First-principles data

Compound & Space group & Functional & Enthalpy of formation [eV atom⁻¹] \\
\hline
Ag2CoAl3 & P4/mmm & r2SCAN meta-GGA & -0.19 \\